{"compound": "Se₅S₃", "space_group": "P1", "system": "at p = 2 GPa", "method": "rVV10", "V/N [Å³/atom]": 25.3}
{"compound": "ordered Mg₀.₅Cd₀.₅PtIn", "space_group": "P-4m2", "system": "+2% (001) biaxial strain", "method": "rMS-RPBEl", "density of states within about 0.2 eV of the Fermi energy [states/eV per atom]": 0.422}
{"compound": "BaCaZr2O6", "space_group": "Imm2", "method": "r²SCAN", "enthalpy of formation [eV atom⁻¹]": -3.55}
{"compound": "ordered SnSe₀.₇₅Te₀.₂₅", "space_group": "Pmmm", "method": "optB88-vdW", "computed electronic band gap [eV]": 0.00}
{"compound": "NaLi2BiCl6", "space_group": "R3", "method": "WC", "enthalpy of formation [eV atom⁻¹]": -1.58}
{"compound": "Zr4S2Se5Te", "space_group": "P3m1", "method": "r2SCAN-L", "density of states within about 0.4 eV of the Fermi energy [states/eV per atom]": 0.221}
{"compound": "ZnPb3Te4", "space_group": "P-43m", "method": "SevenNet-l3i5+D3(BJ) (machine-learned potential)", "Γ-point frequency of the computational cell's topmost phonon branch [1/cm]": 163.6}
{"compound": "A15 V3Ga", "space_group": "Pm-3n", "method": "r²SCAN", "density ρ [g/cm^3]": 6.881, "mean nearest-neighbor separation [Å]": 2.447, "a [Å]": 4.754, "⟨d⟩ from the Ga site to its 12 NNs [Å]": 2.657, "lab value": "density 6.64 g/cm³ (x-ray lattice parameters), a = 4.826 Å"}